Simulation summary

DFT (r2SCAN) gives an O vacancy near the interface of amorphous Al2O3 on ZnO(11-20) (2.1 Å into the amorphous Al2O3 from interface 1, total charge +1, reaction: H in the O vacancy → the vacancy + H on a nearby anion) (remark: one path at one site in one model; only H's modes are counted; not checked against measurements) a ZPE correction to Ea,fwd with ordinary hydrogen (protium) of -0.074 eV, a ZPE(TS) − ZPE(initial state), D isotope of -0.052 eV, a zero-point contribution to the barrier of the back reaction with hydrogen of -0.171 eV, a zero-point correction to the reverse barrier with deuterium of -0.121 eV, a ZPE(final state) − ZPE(initial state), H isotope of 0.097 eV and a zero-point energy contribution to ΔE of reaction, with deuterium of 0.069 eV.
DFT (r2SCAN) predicts that regular Zn-O bonding site near the all-amorphous interface of HfO2 on InGaZnO4 (0.4 Å into the amorphous HfO2 from interface 1, total charge 0, reaction: Zn-O + H2 → Zn-H + H-O) (remark: one path at one site in one model; the reactants have a lower arrangement; the products have a lower arrangement; only H's modes are counted; not checked against measurements) has a ZPE correction to Ea,fwd with ordinary hydrogen (protium) of -0.106 eV, a ZPE(TS) − ZPE(initial state), D isotope of -0.075 eV, a zero-point contribution to the barrier of the back reaction with hydrogen of -0.150 eV, a zero-point correction to the reverse barrier with deuterium of -0.106 eV, a ZPE(final state) − ZPE(initial state), H isotope of 0.044 eV and a zero-point energy contribution to ΔE of reaction, with deuterium of 0.031 eV.
DFT (r2SCAN) gives a germanium dangling bond back-bonded to three germanium atoms near the interface of Al2O3 with Ge(001) (0.7 Å into the Ge from interface 1, the upper (001) face of Ge against Al2O3, total charge 0, reaction: Ge-H → bare Ge + H in a nearby bond) (remark: one path at one site in one model; the bonds that change differ from those named; may include a change elsewhere in the stack; more than one step, with one saddle converged; only H's modes are counted; not checked against measurements) a ZPE correction to Ea,fwd with ordinary hydrogen (protium) of -0.077 eV, a ZPE(TS) − ZPE(initial state), D isotope of -0.054 eV, a zero-point contribution to the barrier of the back reaction with hydrogen of -0.076 eV, a zero-point correction to the reverse barrier with deuterium of -0.054 eV, a ZPE(final state) − ZPE(initial state), H isotope of 0.000 eV and a zero-point energy contribution to ΔE of reaction, with deuterium of 0.000 eV.
DFT (r2SCAN) gives an O vacancy near the interface of amorphous Al2O3 on amorphous InGaZnO4 (0.7 Å into the amorphous InGaZnO4 from interface 2, total charge +2, reaction: H in the O vacancy + H on a nearby anion → the vacancy + H2) (remark: one path at one site in one model; may include a change elsewhere in the stack; only H's modes are counted, with one too many at the saddle; not checked against measurements) a ZPE correction to Ea,fwd with ordinary hydrogen (protium) of -0.132 eV, a ZPE(TS) − ZPE(initial state), D isotope of -0.093 eV, a zero-point contribution to the barrier of the back reaction with hydrogen of -0.044 eV, a zero-point correction to the reverse barrier with deuterium of -0.031 eV, a ZPE(final state) − ZPE(initial state), H isotope of -0.088 eV and a zero-point energy contribution to ΔE of reaction, with deuterium of -0.062 eV.
DFT (r2SCAN) predicts that a (Si2Ga)≡N• dangling bond near the Si3N4/polar Al0.25Ga0.75N interfaces (1.5 Å into the amorphous Si3N4 from interface 1, the metal face, (0001), of Al0.25Ga0.75N against Si3N4, total charge +1, reaction: N-H + H on an anion → bare N + H2) (remark: one path at one site in one model; more than one step, with one saddle converged; only H's modes are counted; not checked against measurements) has a ZPE correction to Ea,fwd with ordinary hydrogen (protium) of -0.303 eV, a ZPE(TS) − ZPE(initial state), D isotope of -0.214 eV, a zero-point contribution to the barrier of the back reaction with hydrogen of -0.110 eV, a zero-point correction to the reverse barrier with deuterium of -0.078 eV, a ZPE(final state) − ZPE(initial state), H isotope of -0.193 eV and a zero-point energy contribution to ΔE of reaction, with deuterium of -0.136 eV.
DFT (r2SCAN) predicts that a dangling bond on a Ga atom back-bonded to two As and one O, near the interface between Al2O3 and In0.5Ga0.5As(001) terminated by cations (0.5 Å into the In0.5Ga0.5As from interface 2, the lower cation-terminated (001) face of In0.5Ga0.5As against Al2O3, total charge +1, reaction: Ga-H → bare Ga + H in a nearby bond) (remark: one path at one site in one model; the bonds that change differ from those named; the products have a lower arrangement; only H's modes are counted, with one too many at the saddle; not checked against measurements) has a ZPE correction to Ea,fwd with ordinary hydrogen (protium) of 0.002 eV, a ZPE(TS) − ZPE(initial state), D isotope of 0.002 eV, a zero-point contribution to the barrier of the back reaction with hydrogen of 0.004 eV, a zero-point correction to the reverse barrier with deuterium of 0.003 eV, a ZPE(final state) − ZPE(initial state), H isotope of -0.001 eV and a zero-point energy contribution to ΔE of reaction, with deuterium of -0.001 eV.
DFT (r2SCAN) predicts that an N dangling bond (backed by three Ga) near the interface of Al$_{2}$SiO$_{5}$ on GaN(0001) (1.1 Å into the GaN from interface 2, the N face, (000-1), of GaN against Al2SiO5, total charge 0, reaction: among the atoms of N• + H2, a step that breaks N-H and forms N-H) (remark: one path at one site in one model; a more direct path may be much lower; only H's modes are counted; not checked against measurements) has a ZPE correction to Ea,fwd with ordinary hydrogen (protium) of -0.013 eV, a ZPE(TS) − ZPE(initial state), D isotope of -0.009 eV, a zero-point contribution to the barrier of the back reaction with hydrogen of -0.013 eV, a zero-point correction to the reverse barrier with deuterium of -0.009 eV, a ZPE(final state) − ZPE(initial state), H isotope of 0.000 eV and a zero-point energy contribution to ΔE of reaction, with deuterium of 0.000 eV.
DFT (r2SCAN) gives a dangling bond of C3≡Si• type near the SiO2/4H-SiC(11-20) interface (0.8 Å into the 4H-SiC from interface 2, total charge +1, reaction: Si-H → bare Si + H in a nearby bond) (remark: one path at one site in one model; only H's modes are counted, with one too many at the saddle; the same calculation in HSE06 missed its lab check) a ZPE correction to Ea,fwd with ordinary hydrogen (protium) of 0.019 eV, a ZPE(TS) − ZPE(initial state), D isotope of 0.014 eV, a zero-point contribution to the barrier of the back reaction with hydrogen of 0.001 eV, a zero-point correction to the reverse barrier with deuterium of 0.001 eV, a ZPE(final state) − ZPE(initial state), H isotope of 0.018 eV and a zero-point energy contribution to ΔE of reaction, with deuterium of 0.013 eV.